Simulation summary

## Ir(cod)(Cp)* → Ir(cyclo[CH2CH2CHCHCH2CHCHCH])(Cp)* + H* on Ir(100), cod: 1,5-cyclooctadiene
harmonic transition-state theory on r2SCAN+rVV10//rev-vdW-DF2 results
remark: the same calculation in rev-vdW-DF2 missed its lab check on barriers
log10 of the forward rate constant in s⁻¹ (200 °C): 6.6
log10 of the forward rate constant in s⁻¹ (300 °C): 7.6
log10 of the forward rate constant in s⁻¹ (400 °C): 8.3
log10 of the reaction probability per collision from the gas (300 °C): 0.0

## reaction Al(iPr-amd)I2* → AlI2* + iPr-amd* on Al/Cu-terminated θ-CuAl2(101), iPr-amd: N,N'-diisopropylacetamidinate
harmonic transition-state theory on rev-vdW-DF2 results
remark: this method missed its lab check on barriers
log10 of the forward rate constant in s⁻¹ (200 °C): 9.7
log10 of the forward rate constant in s⁻¹ (300 °C): 10.3
log10 of the forward rate constant in s⁻¹ (400 °C): 10.7
log10 of the backward rate constant in s⁻¹ (300 °C, per site at unit coverages): 10.0
log10 of the reaction probability per collision from the gas (300 °C): 0.0

## reaction Ti(N(CH3)2)Cl* → TiCl* + N(CH3)2* on Si/Ti-terminated C54-TiSi2(131) (axes a < b < c)
harmonic transition-state theory on rev-vdW-DF2 results
remark: this method missed its lab check on barriers; the saddle has no imaginary mode on a rigid slab
log10 of the forward rate constant in s⁻¹ (200 °C): -1.6
log10 of the forward rate constant in s⁻¹ (300 °C): 0.9
log10 of the forward rate constant in s⁻¹ (400 °C): 2.7
log10 of the backward rate constant in s⁻¹ (300 °C, per site at unit coverages): 9.3

## the reaction Mo(N(CH3)2)4* → Mo(N(CH3)2)3* + N(CH3)2* on Mo(110) precovered with 14.3 Al per nm², 1.75 nm² cell
harmonic transition-state theory on rev-vdW-DF2 results
remark: this method missed its lab check on clean surfaces' barriers; the path may rise further; only an estimate, as no saddle converged; may be too fast, as any rise to the separated fragments isn't counted
log10 of the forward rate constant in s⁻¹ (200 °C): 6.8
log10 of the forward rate constant in s⁻¹ (300 °C): 7.7
log10 of the forward rate constant in s⁻¹ (400 °C): 8.4
log10 of the reaction probability per collision from the gas (300 °C): -1.5

## decomposition of surface-bound RhCl2 to surface-bound RhCl and Cl on Rh(211) with 3.7 coadsorbed P atoms per nm², 1.07 nm² of surface per periodic cell
harmonic transition-state theory on RPBE//rev-vdW-DF2 results
log10 of the forward rate constant in s⁻¹ (200 °C): 12.0
log10 of the forward rate constant in s⁻¹ (300 °C): 12.1
log10 of the forward rate constant in s⁻¹ (400 °C): 12.1
log10 of the backward rate constant in s⁻¹ (300 °C, per site at unit coverages): 7.0

## the reaction TaCl5* + H* → TaCl4* + HCl* on Si-terminated TaSi2(10-12) precovered with 13.8 H per nm², 1.53 nm² cell
harmonic transition-state theory on optB88-vdW//rev-vdW-DF2 results
remark: the same calculation in rev-vdW-DF2 missed its lab check on clean surfaces' barriers; the surface itself rearranges; the layer rearranges into a higher form than its reference, and a lower one may exist; the barrier may be too low, as DFT didn't follow the whole path; DFT didn't follow the whole path; may be too fast, as any rise to the separated fragments isn't counted
log10 of the forward rate constant in s⁻¹ (200 °C, per site at unit coverages): -7.2
log10 of the forward rate constant in s⁻¹ (300 °C, per site at unit coverages): -3.6
log10 of the forward rate constant in s⁻¹ (400 °C, per site at unit coverages): -1.1

## the reaction Ru(C2H5)Cp(CO)2* → Ru(cyclo[CCHCHCHCH])(C2H5)(CO)2* + H* on Ru(10-15) precovered with 8.9 O per nm², 1.69 nm² cell
harmonic transition-state theory on optB88-vdW//rev-vdW-DF2 results
remark: the same calculation in rev-vdW-DF2 missed its lab check on clean surfaces' barriers; the layer rearranges into a higher form than its reference, and a lower one may exist; the layer has a lower arrangement that the search missed; the search may have missed a lower arrangement of the layer; may be too fast, as any rise to the separated fragments isn't counted
log10 of the forward rate constant in s⁻¹ (200 °C): 6.0
log10 of the forward rate constant in s⁻¹ (300 °C): 7.3
log10 of the forward rate constant in s⁻¹ (400 °C): 8.2

## elementary reaction AlH2(Cp)* → AlH(Cp)* + H* at the Al/Ru-terminated (110) face of RuAl
harmonic transition-state theory on r2SCAN+rVV10//rev-vdW-DF2 results
remark: the same calculation in rev-vdW-DF2 missed its lab check on barriers; an adsorbate's ring lies on the surface, and has nearly left its metal; the slab's lower magnetic state isn't used
log10 of the forward rate constant in s⁻¹ (200 °C): 12.0
log10 of the forward rate constant in s⁻¹ (300 °C): 12.2
log10 of the forward rate constant in s⁻¹ (400 °C): 12.3

## SiHI2* dissociation into SiI2* and H* on Si-terminated Mo3Si(110) with 14.8 preadsorbed F atoms per nm², 1.35 nm² of surface per periodic cell
harmonic transition-state theory on r2SCAN+rVV10//rev-vdW-DF2 results
remark: the same calculation in rev-vdW-DF2 missed its lab check on clean surfaces' barriers; the surface itself rearranges; the layer rearranges into a higher form than its reference, and a lower one may exist; the layer has a lower arrangement that the search missed; may include a further rebuilding of the surface
log10 of the forward rate constant in s⁻¹ (200 °C): 8.9
log10 of the forward rate constant in s⁻¹ (300 °C): 9.6
log10 of the forward rate constant in s⁻¹ (400 °C): 10.1

## the reaction SiHBr2* → SiBr2* + H* on Sc/Si-terminated ScSi(010) (axes c < a < b)
harmonic transition-state theory on RPBE//rev-vdW-DF2 results
remark: an adsorbate has partly split; only an estimate, as no saddle converged
log10 of the forward rate constant in s⁻¹ (200 °C): 10.0
log10 of the forward rate constant in s⁻¹ (300 °C): 10.7
log10 of the forward rate constant in s⁻¹ (400 °C): 11.1

## AlH(CH2CHCH2)* dissociation to AlH* + CH2CHCH2* on Ni2Al3(10-11)-Al
harmonic transition-state theory on r2SCAN+rVV10//rev-vdW-DF2 results
remark: the same calculation in rev-vdW-DF2 missed its lab check on barriers; the saddle has no imaginary mode on a rigid slab; the barrier may be too low, as DFT didn't follow the whole path; the barrier may be far too high, as the path may not begin at the reactant's lowest pose
log10 of the forward rate constant in s⁻¹ (200 °C): 4.5
log10 of the forward rate constant in s⁻¹ (300 °C): 6.2
log10 of the forward rate constant in s⁻¹ (400 °C): 7.3
log10 of the backward rate constant in s⁻¹ (300 °C, per site at unit coverages): 3.6

## reaction Mo(N(CH3)2)4* + H* → Mo(N(CH3)2)3* + HN(CH3)2* on Si-terminated hexagonal MoSi2(10-11)
harmonic transition-state theory on optB88-vdW//rev-vdW-DF2 results
remark: the same calculation in rev-vdW-DF2 missed its lab check on barriers; only an estimate, as no saddle converged; further bonds break past the saddle
log10 of the forward rate constant in s⁻¹ (200 °C, per site at unit coverages): 5.1
log10 of the forward rate constant in s⁻¹ (300 °C, per site at unit coverages): 6.9
log10 of the forward rate constant in s⁻¹ (400 °C, per site at unit coverages): 8.2
log10 of the backward rate constant in s⁻¹ (300 °C, per site at unit coverages): -3.5

## *Al(C2H5)3Cl + *Cu → *Al(C2H5)2Cl + *Cu(C2H5) on CuAl(001) (η2, Al/Cu-terminated, cell axes b < c < a)
harmonic transition-state theory on rev-vdW-DF2 results
remark: this method missed its lab check on barriers; the saddle is only one stage's, and another may be higher; DFT didn't follow the whole path
log10 of the forward rate constant in s⁻¹ (200 °C, per site at unit coverages): 6.6
log10 of the forward rate constant in s⁻¹ (300 °C, per site at unit coverages): 7.8
log10 of the forward rate constant in s⁻¹ (400 °C, per site at unit coverages): 8.6
log10 of the backward rate constant in s⁻¹ (300 °C, per site at unit coverages): 0.9

## the reaction Si3H8* → SiH3SiH2* + SiH3* on Ni/Si-terminated NiSi(111) precovered with 1.9 (EtCp) per nm², 1.54 nm² cell
harmonic transition-state theory on optB88-vdW//rev-vdW-DF2 results
remark: the same calculation in rev-vdW-DF2 missed its lab check on clean surfaces' barriers; the barrier may be too high, as the path starts above the reactants' lowest state; the saddle has no imaginary mode on a rigid slab; an earlier saddle may be higher
log10 of the forward rate constant in s⁻¹ (200 °C): 4.7
log10 of the forward rate constant in s⁻¹ (300 °C): 6.0
log10 of the forward rate constant in s⁻¹ (400 °C): 6.9
log10 of the backward rate constant in s⁻¹ (300 °C, per site at unit coverages): -7.7
log10 of the reaction probability per collision from the gas (300 °C, if the layer doesn't block it): -6.0

## dissociation of adsorbed SiHCl3 into adsorbed SiHCl2 and adsorbed Cl on the Si-terminated (10-12) surface of NbSi2 precovered with 9.1 Cl per nm², 1.53 nm² of surface per periodic cell
harmonic transition-state theory on RPBE//rev-vdW-DF2 results
remark: the surface itself rearranges; the layer rearranges into a lower form than its reference; an adsorbed state may be short-lived; the layer has a lower arrangement that the search missed; counts from the reactant's rearranged layer; the top may be too high, as its layer is in a higher form than the reactant's; the search may have missed a lower arrangement of the layer; may include a further rebuilding of the surface; the reactant is unbound in this method, so this means little
log10 of the forward rate constant in s⁻¹ (200 °C): -24.2
log10 of the forward rate constant in s⁻¹ (300 °C): -18.0
log10 of the forward rate constant in s⁻¹ (400 °C): -13.6

## reaction cyclo[C(CH)CCHCHCH]* → cyclo[CCCHCHCH]* + CH* on Si-terminated ZrSi2(021) (axes c < a < b)
harmonic transition-state theory on optB88-vdW//rev-vdW-DF2 results
remark: the same calculation in rev-vdW-DF2 missed its lab check on barriers; a much lower path may exist
log10 of the forward rate constant in s⁻¹ (200 °C): -7.3
log10 of the forward rate constant in s⁻¹ (300 °C): -3.6
log10 of the forward rate constant in s⁻¹ (400 °C): -1.1
log10 of the backward rate constant in s⁻¹ (300 °C, per site at unit coverages): -3.3

## reaction AlH3(N(CH3)3)* → AlH2(N(CH3)3)* + H* on Al/Co-terminated CoAl(110) precovered with 6.6 Cl per nm², 0.91 nm² of surface per periodic cell
harmonic transition-state theory on rev-vdW-DF2 results
remark: this method missed its lab check on clean surfaces' barriers; the layer rearranges into a higher form than its reference, and a lower one may exist; may be too fast, as any rise to the separated fragments isn't counted
log10 of the forward rate constant in s⁻¹ (200 °C): 11.6
log10 of the forward rate constant in s⁻¹ (300 °C): 11.9
log10 of the forward rate constant in s⁻¹ (400 °C): 12.1
log10 of the reaction probability per collision from the gas (300 °C, if the layer doesn't block it): 0.0

## the reaction CH2CHCH2* → CH2CHCH* + H* on Al/Rh-terminated RhAl(110) precovered with 5.9 AlCl per nm², 1.01 nm² cell
harmonic transition-state theory on r2SCAN+rVV10//rev-vdW-DF2 results
remark: the same calculation in rev-vdW-DF2 missed its lab check on clean surfaces' barriers; an adsorbed state may be short-lived; a lower path, on which other bonds change too, may exist; only an estimate, as no saddle converged
log10 of the forward rate constant in s⁻¹ (200 °C): -1.9
log10 of the forward rate constant in s⁻¹ (300 °C): 0.8
log10 of the forward rate constant in s⁻¹ (400 °C): 2.7
log10 of the backward rate constant in s⁻¹ (300 °C, per site at unit coverages): 7.9

## reaction ScCp2Cl* → ScCpCl* + (Cp)* on Al/Sc-terminated Al3Sc(111) precovered with 2.5 (Cp) per nm², 2.03 nm² of surface per periodic cell
harmonic transition-state theory on optB88-vdW//rev-vdW-DF2 results
remark: the same calculation in rev-vdW-DF2 missed its lab check on clean surfaces' barriers; an adsorbed state may be short-lived; the path may rise further; a lower path may have been missed; only an estimate, as no saddle converged; may be too fast, as any rise to the separated fragments isn't counted; DFT didn't follow the whole path
log10 of the forward rate constant in s⁻¹ (200 °C): -0.4
log10 of the forward rate constant in s⁻¹ (300 °C): 2.0
log10 of the forward rate constant in s⁻¹ (400 °C): 3.7

## CNH* → CN* + H* on the Al-terminated NiAl(100) surface
harmonic transition-state theory on optB88-vdW//rev-vdW-DF2 results
remark: the same calculation in rev-vdW-DF2 missed its lab check on barriers
log10 of the forward rate constant in s⁻¹ (200 °C): -1.7
log10 of the forward rate constant in s⁻¹ (300 °C): 1.0
log10 of the forward rate constant in s⁻¹ (400 °C): 2.9
log10 of the backward rate constant in s⁻¹ (300 °C, per site at unit coverages): -0.7

## Al(CH3CH(CH2)CH3)Cl* ⟶ Al(CH3CH(CH2)CH3)* + Cl* over the Al termination of D023-type ZrAl3(110)
harmonic transition-state theory on optB88-vdW//rev-vdW-DF2 results
remark: the same calculation in rev-vdW-DF2 missed its lab check on barriers
log10 of the forward rate constant in s⁻¹ (200 °C): 11.2
log10 of the forward rate constant in s⁻¹ (300 °C): 11.4
log10 of the forward rate constant in s⁻¹ (400 °C): 11.6
log10 of the backward rate constant in s⁻¹ (300 °C, per site at unit coverages): 12.0

## reaction Si2Cl6* → 2 SiCl3* on Si-terminated CoSi2(111) precovered with 0.7 iPr-dad per nm², 1.49 nm² cell, iPr-dad: 1,4-diisopropyl-1,4-diazabutadiene
harmonic transition-state theory on r2SCAN+rVV10//rev-vdW-DF2 results
remark: the same calculation in rev-vdW-DF2 missed its lab check on clean surfaces' barriers; only an estimate, as no saddle converged; may be too fast, as any rise to the separated fragments isn't counted
log10 of the forward rate constant in s⁻¹ (200 °C): -1.7
log10 of the forward rate constant in s⁻¹ (300 °C): 0.8
log10 of the forward rate constant in s⁻¹ (400 °C): 2.5
log10 of the reaction probability per collision from the gas (300 °C, if the layer doesn't block it): -10.4

## H loss from adsorbed SiHCl3 to give SiCl3* and H* on the Co/Si termination of CoSi(100) after preadsorption of 8.5 Cl atoms nm⁻², 1.17 nm² of surface per periodic cell
harmonic transition-state theory on rev-vdW-DF2 results
remark: this method missed its lab check on clean surfaces' barriers; the surface itself rearranges; the layer rearranges into a higher form than its reference, and a lower one may exist; may be too fast, as any rise to the separated fragments isn't counted
log10 of the forward rate constant in s⁻¹ (200 °C): -7.8
log10 of the forward rate constant in s⁻¹ (300 °C): -4.4
log10 of the forward rate constant in s⁻¹ (400 °C): -2.0

## surface reaction HI(a) → H(a) + I(a) over Si-terminated NiSi2(111) precovered by I at 6.9 per nm², 1.15 nm² of surface per periodic cell
harmonic transition-state theory on rev-vdW-DF2 results
remark: this method missed its lab check on clean surfaces' barriers; an adsorbed state may be short-lived
log10 of the forward rate constant in s⁻¹ (200 °C): 7.3
log10 of the forward rate constant in s⁻¹ (300 °C): 8.2
log10 of the forward rate constant in s⁻¹ (400 °C): 8.8

## SiCl3* + SiCl2* formation from SiCl2SiCl3* on the (210) plane of HfSi with a terminating Si layer (unit cell edges b < c < a)
harmonic transition-state theory on RPBE//rev-vdW-DF2 results
remark: the saddle is mainly another motion than the bond's breaking; further bonds break past the saddle
log10 of the forward rate constant in s⁻¹ (200 °C): 3.0
log10 of the forward rate constant in s⁻¹ (300 °C): 4.8
log10 of the forward rate constant in s⁻¹ (400 °C): 6.2
log10 of the backward rate constant in s⁻¹ (300 °C, per site at unit coverages): 0.4